Simulation summary

| Compound | Symmetry | Method | Shortest distance from Zn to another atom [Å] |
|---|---|---|---|
| MgZnO2 | Pm | r²SCAN | 1.978 |